DFT results

TASK gives P on Si's site near the interface of SiO2 on Si(001) (model 3) (0.3 Å into the Si from interface 1) (remark: one site in one model; one charge is only metastable; the same calculation in HSE06 missed its lab check) a trap energy ET − EV for the 0/-1 transition, referenced to the Si valence band of 1.01 eV.

r²SCAN predicts that an H-decorated V_Si near the Si₄O₅N₂/Si(001) interface (1.0 Å into the Si from interface 1) (remark: one site in one model; the defect moves or rebonds away from this site; the same calculation in HSE06 missed its lab check) has a trap energy ET − EV for the 0/-1 transition, referenced to the Si valence band of 0.76 eV.

r²SCAN gives oxygen vacancy near the HfSiO₄/Si(001) interface (1.2 Å into the amorphous HfSiO4 from interface 2, the lower (001) face of Si against HfSiO4, at a site bonded to 1 Hf + 1 Si) (remark: one site in one model; one charge is only metastable; not converged with the cell's size; a lower structure may be missing; the same calculation in HSE06 missed its lab check) a trap energy ET − EV for the +2/+1 transition, referenced to the Si valence band of -0.29 eV and a trap energy ET − EV for the +2/0 transition, referenced to the Si valence band of -0.42 eV.

TASK gives interstitial O near the interfaces of the Hf₀.₅Zr₀.₅O₂/SiO₂/Si(001) structure (0.7 Å into the amorphous SiO2 from interface 2, the first interface of SiO2 with Hf0.5Zr0.5O2, bonded to 1 Hf + 2 Zr at charge 0, bonded to 1 Hf + 2 Si at charge -2) (remark: one site in one model; a metastable level in HSE06; the defect moves or rebonds away from this site; its depth differs with its charge; the same calculation in HSE06 missed its lab check) a trap energy ET − EV for the 0/-1 transition, referenced to the Si valence band of 0.00 eV.

HISS gives a Si vacancy near the interface of Si2N2O on Si(001) (3.5 Å into the Si from interface 2, at a site bonded to 4 Si) (remark: one site in one model; a nearby site is lower; a lower state of another sort isn't counted; includes a wider rearrangement of the stack; the carrier is trapped on other atoms nearby; not converged with the cell's size; the same calculation in HSE06 missed its lab check) a trap energy ET − EV for the 0/-1 transition, referenced to the Si valence band of 1.07 eV.

TASK predicts that an N dangling bond (backed by two Si) near the interface of Si3N4 on Si(001) (0.6 Å into the Si from interface 1) (remark: one site in one model; one charge is only metastable; the same calculation in HSE06 failed its lab check) has a trap energy ET − EV for the +1/0 transition, referenced to the Si valence band of -0.88 eV.